Computed values

- SnGeSeTe (R3m), neutral Sn-on-Ge antisite, 28-atom cell, from the pure elements: MACE-MPA-0 (machine-learned potential) E_form -0.31 eV
- CdI2-type magnesium iodide, neutral Mg monovacancy, cell size N_atoms = 27: r2SCANh (remark: doubtful) net spin magnetic moment per cell 2 μB